Calculated properties

Formula	Symmetry	Case	expt.	Method	Calculated band gap [eV]
B1 KBr	-	-	band gap = 7.4 eV	GW (G0W0 from r2SCAN)	7.36
SnTaTeS2Se	Cm, no. 8	-	-	hybrid DFT (HSE06)	0.00
PtRh2Y3	P4/mmm, no. 123	-	-	hybrid DFT (HSE06)	0.00
C5H5NO	P41212, no. 92	at p = 4 GPa	-	DSH	5.75
ZnMn2SnO6	R3	spins ferromagnetic	-	mTASK	0.37
YLiCs2I6	Fm-3m, no. 225	-	-	DFT (PBEsol)	2.89
C7H4BrNO	P21, no. 4	at p = 2 GPa	-	rVV10	2.37
VPbS3	Cmc21, no. 36	-	-	hybrid DFT (HSE06)	1.43